With r²SCAN molecular dynamics, we obtain for one impact of a neutral 35 eV Ar atom on restructured form of amorphous SiO$_2$ with F (incident along the normal, aimed at a point 0.1 Å from the highest atom, which is F, on a line that passes 0.10 Å from F 0.8 Å above the top and 1.02 Å from Si 0.4 Å below the top, slab at 0 K) (remark: one trajectory, not a mean; a learned potential made the glass) a projectile–F distance of closest approach of 1.44 angstrom, a projectile–O distance of closest approach of 2.47 angstrom and a projectile–Si distance of closest approach of 2.56 angstrom.